Crystal; Space group; System; Method; Remark; Result
CuDyOSe; P4/nmm, No. 129; -; PBEsol; not the ground state; calculated band gap 0.00 eV
D019 InTi3; P63/mmc, No. 194; substitutional gold impurity at the indium site (Au_In), substituted fraction x = 1/6; r2SCAN; -; substitutional energy 0.14 eV
A15 V3Pd; Pm-3n; Ga substituting for Pd, 25% Ga; r2SCAN; -; density of states within about 0.4 eV of the Fermi energy 1.067 states/eV per atom
Cu4BaP2; R-3m, No. 166; -; PBEsol; -; density of states within about 0.4 eV of the Fermi energy 0.280 states/eV per atom